Simulation summary

gas-phase oxidative addition of NH<sub>3</sub> to Ru(CH<sub>2</sub>CHCH<sub>2</sub>)<sub>2</sub> to form RuH(CH<sub>2</sub>CHCH<sub>2</sub>)<sub>2</sub>(NH<sub>2</sub>); ωB97M-V//ωB97X-D3(BJ) (remark: this method missed its lab check on activation energies); enthalpy of activation at 298 K (singlet pathway, from separated reactants) 20.2 kJ/mol